Computed values

| compound | space group | system | method | remark | result |
|---|---|---|---|---|---|
| TiN(111), with a full layer of O in the places of the next N, and H on one O in three | - | surface O atom (bonded to 3 Ti, and to Al of the adsorbate; level with the adsorbate-free surface's top heavy atom; one of 2 alike) beside the adsorbed product of the step O-H* + AlMe3 → O-AlMe2* + CH4, coverage 1.08 per nm² | r2SCAN on r2SCAN+rVV10 geometries | an idealized termination; the product may have lower forms | ground-state partial charge on O from Bader analysis -1.42 e; final-state partial charge on O from Bader analysis, including the charge of the core hole -0.90 e |
| α-Al2O3 (0001) (hydroxylated, bridging OH: 15.3 nm⁻²) | - | surface O atom (bonded to H and 2 Al, and to Si of the adsorbate; level with the adsorbate-free surface's top heavy atom) beside the adsorbed product of the step O-H* + O-SiCl3* → (O)2SiCl2* + HCl (earlier: SiCl4 binds at O-H and loses Cl as HCl), at a coverage of 0.73/nm² | r2SCAN on r2SCAN+rVV10 geometries | the product may have lower forms | ground-state partial charge on O from Bader analysis -1.50 e; final-state partial charge on O from Bader analysis, including the charge of the core hole -1.00 e |
| fluorinated monoclinic HfO2(001) with 7.6 × 10¹⁴ bridging F atoms/cm² | - | O atom (bonded to H and C; donating an H bond to O) of intact adsorbed HCOOH, at a coverage of 0.95/nm² | r2SCAN on r2SCAN+rVV10 geometries | one of several forms of this termination; the surface is metastable, as it has a lower form | ground-state partial charge on O from Bader analysis -1.22 e; final-state partial charge on O from Bader analysis, including the charge of the core hole -0.69 e; number of electrons gained by the adsorbate on core-hole formation from Bader analysis, which overestimates the charge transfer 0.17 |
| ordered Hf0.5Zr0.5O2 | Pc, No. 7 | complex of La at the Hf position and Ta at the Hf position (LaHf–TaHf), polar o-phase, (001) planes stacked Hf/Zr/Hf/Zr, q = 0 | r2SCAN | - | Bader charge of one O atom 1.0 Å from the defect center -1.23 e; Bader charge of one O atom 2.2 Å from the defect center -1.30 e; mean Bader charge per atom for 3 O atoms lying 2.5 Å from the defect center -1.31 e; Bader charge of one O atom 2.6 Å from the defect center -1.33 e; mean Bader charge per atom for 2 O atoms lying 3.1 Å from the defect center -1.33 e; Bader charge of one O atom 3.2 Å from the defect center -1.29 e |
| wurtzite ZnO | P63mc | Ag on Zn's site next to Ga on Zn's site, charge 0, atom: O with 1 Ga at 1.82 Å, 2 Zn at 1.96 to 1.97 Å and 1 Ag at 2.37 Å, 1.8 Å from the defect | r2SCAN | - | ground-state q_Bader(O) -1.27 e; defect-induced change in the Bader charge on oxygen 0.00 e |
| rutile GeO2 | P42/mnm | As on Ge's site next to Sb on Ge's site, charge 0, atom: O with 1 Ge at 1.83 Å, 1 Sb at 1.91 Å and 1 As at 2.14 Å, 1.9 Å from the defect | r2SCAN | - | ground-state q_Bader(O) -1.26 e; defect-induced change in the Bader charge on oxygen 0.03 e |
| SiO2(101) (α-cristobalite, single SiOH: 4.9 nm⁻²) | - | O atom (in a molecule with no bond to the surface; bonded to C and Si; accepting an H bond from O; one of 2 alike) of intact adsorbed SiHMe(OEt)2, at a coverage of 0.61/nm² | r2SCAN on r2SCAN+rVV10 geometries | - | ground-state partial charge on O from Bader analysis -1.39 e; final-state partial charge on O from Bader analysis, including the charge of the core hole -0.80 e; number of electrons gained by the adsorbate on core-hole formation from Bader analysis, which overestimates the charge transfer 0.07 |
| surface-fluorinated rutile SnO2(110) (4.7 F_t and 4.7 F_br per nm²) | - | O atom (in Cl2MoO2; bonded to Mo) of reacted MoO2Cl2 (turned into Cl2FMoO2 (with F from the slab, on F and Sn)), at a coverage of 0.78/nm² | r2SCAN on r2SCAN+rVV10 geometries | other products may be lower | ground-state partial charge on O from Bader analysis -0.67 e; final-state partial charge on O from Bader analysis, including the charge of the core hole -0.45 e; number of electrons gained by the adsorbate on core-hole formation from Bader analysis, which overestimates the charge transfer 0.24 |
| HfSiO4 | I4_1/amd, No. 141 | complex of La at the Hf position and a H interstitial (La_Hf–H_i), charge 0, atom: O with 1 Si at 1.60 Å, 1 Hf at 2.15 Å and 1 La at 2.29 Å, 2.3 Å from the defect | r2SCAN | - | ground-state q_Bader(O) -1.49 e; defect-induced change in the Bader charge on oxygen -0.01 e |
| hydroxylated hexagonal La2O3(0001) (10.0 OH/nm²) | - | surface O atom (bonded to O and 5 La; 3.5 Å below the adsorbate-free surface's top heavy atom) beside reacted ClF3 (split into ClF2 (on La) and F (on La)), at a coverage of 0.83/nm² | r2SCAN on r2SCAN+rVV10 geometries | one of several forms of this termination; the surface is metastable, as it has a lower form; other products may be lower; a little less sure, as it converged slowly | final-state partial charge on O from Bader analysis, including the charge of the core hole -0.44 e |
| bare (010) face of beta-Ga2O3 | - | O atom (in O2; bonded to O, and to Ga of the surface; accepting an H bond from O; one of 2 alike) of reacted H2O2 (split into O2 (on Ga) and 2 × H (on O)), at a coverage of 0.73/nm² | r2SCAN on r2SCAN+rVV10 geometries | the surface is metastable, as it has a lower form; other products may be lower | ground-state partial charge on O from Bader analysis -0.65 e |
| bare monoclinic ZrO2(-111) | - | surface O atom (bonded to Zr, and to Si of the adsorbate; 0.7 Å above the adsorbate-free surface's top heavy atom) beside the adsorbed product of the step SiCl3* → SiCl2* + Cl* (earlier: Si2Cl6 dissociates at its bond to SiCl3; SiCl3 = trichlorosilyl), coverage 0.75 per nm² | r2SCAN on r2SCAN+rVV10 geometries | the product may have lower forms | ground-state partial charge on O from Bader analysis -1.48 e; final-state partial charge on O from Bader analysis, including the charge of the core hole -0.85 e |
| H–Si(111) (one Si–H bond per top-layer atom) | - | O atom (in ClOS; bonded to S, and to Si of the surface) of reacted SOCl2 (split into ClOS (on Si) and Cl (on Si)), at a coverage of 0.87/nm² | r2SCAN on r2SCAN+rVV10 geometries | other products may be lower | ground-state partial charge on O from Bader analysis -1.38 e; final-state partial charge on O from Bader analysis, including the charge of the core hole -0.84 e; number of electrons gained by the adsorbate on core-hole formation from Bader analysis, which overestimates the charge transfer 0.19 |